Simulation summary

amorphous Sb42Se35Te23 | r2SCAN+rVV10 (remark: a learned potential made the glass; this method failed its lab check; its conductivities tend to be low) | κ_AF at 600 K 0.173 W m-1 K-1
amorphous Ta2O5-Sc2O3 (35 mol% Sc2O3, balance Ta2O5) | r2SCAN+rVV10 (remark: a learned potential made the glass; this method failed its lab check; its conductivities tend to be low) | κ_AF at 100 K 0.394 W m-1 K-1 | κ_AF at 150 K 0.550 W m-1 K-1 | κ_AF at 200 K 0.664 W m-1 K-1 | κ_AF at 250 K 0.747 W m-1 K-1 | κ_AF at 400 K 0.884 W m-1 K-1 | κ_AF at 500 K 0.928 W m-1 K-1
amorphous Ga0.66In0.34O1.5 | r2SCAN+rVV10 (remark: a learned potential made the glass; this method failed its lab check; its conductivities tend to be low) | κ_AF at 600 K 0.940 W m-1 K-1
amorphous In73Si27 oxide | r2SCAN+rVV10 (remark: a learned potential made the glass; this method failed its lab check; its conductivities tend to be low) | κ_AF at 100 K 0.394 W m-1 K-1 | κ_AF at 150 K 0.507 W m-1 K-1 | κ_AF at 200 K 0.582 W m-1 K-1 | κ_AF at 250 K 0.633 W m-1 K-1 | κ_AF at 400 K 0.715 W m-1 K-1 | κ_AF at 500 K 0.741 W m-1 K-1
amorphous Ge40S33Te27 | r2SCAN+rVV10 (remark: a learned potential made the glass; this method failed its lab check; its conductivities tend to be low) | κ_AF at 600 K 0.164 W m-1 K-1
amorphous Al95Ta5 oxide | r2SCAN+rVV10 (remark: a learned potential made the glass; this method failed its lab check; its conductivities tend to be low) | κ_AF at 100 K 0.511 W m-1 K-1 | κ_AF at 150 K 0.829 W m-1 K-1 | κ_AF at 200 K 1.08 W m-1 K-1 | κ_AF at 250 K 1.26 W m-1 K-1 | κ_AF at 400 K 1.57 W m-1 K-1 | κ_AF at 500 K 1.68 W m-1 K-1
amorphous Si0.08B0.6N0.32 (mass density 2.116 g cm⁻³) | r2SCAN+rVV10 (remark: a learned potential made the glass; this method failed its lab check; its conductivities tend to be low) | κ_AF at 100 K 0.419 W m-1 K-1 | κ_AF at 150 K 0.687 W m-1 K-1 | κ_AF at 200 K 0.921 W m-1 K-1 | κ_AF at 250 K 1.11 W m-1 K-1 | κ_AF at 400 K 1.49 W m-1 K-1 | κ_AF at 500 K 1.63 W m-1 K-1
amorphous Al45Si30Y25 oxynitride with 12% N | r2SCAN+rVV10 (remark: a learned potential made the glass; this method failed its lab check; its conductivities tend to be low) | κ_AF at 600 K 1.18 W m-1 K-1
amorphous HfO2-Al2O3-TiO2 (30.5 mol% TiO2 and 22 mol% Al2O3, balance HfO2) | r2SCAN+rVV10 (remark: a learned potential made the glass; this method failed its lab check; its conductivities tend to be low) | κ_AF at 600 K 1.20 W m-1 K-1
amorphous Zn55Sn30In15 oxide | r2SCAN+rVV10 (remark: a learned potential made the glass; this method failed its lab check; its conductivities tend to be low) | κ_AF at 100 K 0.449 W m-1 K-1 | κ_AF at 150 K 0.582 W m-1 K-1 | κ_AF at 200 K 0.672 W m-1 K-1 | κ_AF at 250 K 0.734 W m-1 K-1 | κ_AF at 400 K 0.827 W m-1 K-1 | κ_AF at 500 K 0.855 W m-1 K-1
amorphous Ge0.5Si0.5O2 | r2SCAN+rVV10 (remark: a learned potential made the glass; this method failed its lab check; its conductivities tend to be low) | κ_AF at 600 K 0.760 W m-1 K-1
amorphous Ge0.25Se0.75 | r2SCAN+rVV10 (remark: a learned potential made the glass; this method failed its lab check; its conductivities tend to be low) | κ_AF at 600 K 0.145 W m-1 K-1
amorphous Se46Sb30Te24 | r2SCAN+rVV10 (remark: a learned potential made the glass; this method failed its lab check; its conductivities tend to be low) | κ_AF at 600 K 0.164 W m-1 K-1
amorphous Al2O3-Ta2O5 (50 mol% Ta2O5, balance Al2O3) | r2SCAN+rVV10 (remark: a learned potential made the glass; this method failed its lab check; its conductivities tend to be low) | κ_AF at 100 K 0.346 W m-1 K-1 | κ_AF at 150 K 0.495 W m-1 K-1 | κ_AF at 200 K 0.608 W m-1 K-1 | κ_AF at 250 K 0.693 W m-1 K-1 | κ_AF at 400 K 0.842 W m-1 K-1 | κ_AF at 500 K 0.893 W m-1 K-1
amorphous La2O3-Al2O3-HfO2-SiO2 (26 mol% HfO2, 21.4 mol% Al2O3 and 21.4 mol% SiO2, balance La2O3) | r2SCAN+rVV10 (remark: a learned potential made the glass; this method failed its lab check; its conductivities tend to be low) | κ_AF at 100 K 0.371 W m-1 K-1 | κ_AF at 150 K 0.508 W m-1 K-1 | κ_AF at 200 K 0.605 W m-1 K-1 | κ_AF at 250 K 0.674 W m-1 K-1 | κ_AF at 400 K 0.782 W m-1 K-1 | κ_AF at 500 K 0.816 W m-1 K-1
amorphous Bi2O3-doped TiO2 (19.8 mol% Bi2O3) | r2SCAN+rVV10 (remark: a learned potential made the glass; this method failed its lab check; its conductivities tend to be low) | κ_AF at 600 K 1.03 W m-1 K-1